Simulation summary

formula	symmetry	system	functional	work function Φ [eV]
marcasite-type RuSb2(100) surface	Pnnm, #58	15.0 Å slab	revPBE	4.51